First-principles data

Within r2SCAN, Rb₃Pm(BO₃)₂ (space group P3̄m1) is found to have a mh* (ab plane) of 1.7 m₀. K₄NaCuAs₂ (space group P6₃/mmc) was studied in r2SCAN+rVV10, where its mh* (ab plane) equals 2.3 m₀ and its effective mass of holes in the c direction equals 14 m₀.